Simulation summary

La6In2NO (Fm-3m), neutral O vacancy, 40-atom cell by r²SCAN -> DOS within ~0.4 eV of E_F 0.614 states/eV per atom
gamma-titanium aluminide, Rh at the Ti position (Rh_Ti), 25% Rh doping by WC -> DOS within ~0.4 eV of E_F 0.815 states/eV per atom
Zr-Co-Pt compound Zr4CoPt (I422) by SOGGA (remark: doubtful: it includes the strain energy of another functional's geometry) -> formation energy per atom -0.50 eV per atom
double perovskite strontium copper tungstate by PBEsol -> theoretical band-gap energy 0.00 eV
cadmium zinc sulfide (CdZn2S3) (Cm) by AM05 -> theoretical maximum bandgap in the neighbourhood of the Fermi energy 1.615 eV, theoretical HOMO-LUMO energy gap ΔE_HL 1.615 eV
Cu-Au-Ag compound CuAuAg3 (C2/c) by EAM (force field) -> atomic volume 16.0 A^3/atom
Mg6In8Ga (R-3), neutral In vacancy (next to 1 Ga, 7 In and 5 Mg), 30-atom cell, from the pure elements by PET-OMat-S (machine-learned potential) -> E_f 0.31 eV
Co-Ga-Al compound CoGa4Al (I4/mcm) by LDA -> DOS within ~0.4 eV of E_F 0.389 states/eV per atom
niobium gallium antimonide (Nb5GaSb2) (C2/c), neutral antisite Nb on the Sb sublattice (Nb_Sb), supercell of 32 atoms by BEEF-vdW -> DOS within ~0.4 eV of E_F 0.670 states/eV per atom
rubidium manganese arsenide (RbMnAs) (P4/nmm), neutral antisite As on the Mn sublattice (As_Mn), 24-atom cell, chemical potentials of the pure elements by LDA (remark: doubtful: it includes the strain energy of another functional's geometry) -> E_f 1.29 eV
InGa5Al4P6Sb4 (Cm) by r²SCAN -> mean In–neighbor distance (4 nearest neighbors) 2.558 angstrom, mean Ga–neighbor distance (4 nearest neighbors) 2.494 angstrom
LaPd4ZnAl2 (R-3m), In substituting for Zn, 1 in 4 by MACE-MPA-0 (machine-learned potential) -> substitutional energy 0.64 eV
Ag-Zn-In compound Ag5ZnIn (P4/mmm) by r2SCAN+rVV10 -> DOS within ~0.4 eV of E_F 0.321 states/eV per atom
Sc-Au-In compound ScAuIn (P-6m2), (11-20) facet, film thickness 4.7 Å by PBEsol -> theoretical band-gap energy 0.00 eV
SrPdIn4 (P21/m), Au substituting for Pd, 1 in 4 by SOGGA (remark: doubtful: it includes the strain energy of another functional's geometry) -> substitutional energy 0.39 eV
HfZrCSb (P-3m1) by PBEsol (remark: without LO-TO splitting) -> highest Γ-point phonon frequency 571 1/cm